cubic TiCo₄Al (space group F4̄3m); r²SCAN; reflectance dip wavelength: 500 nm; reflectance R(λ_dip): 55 %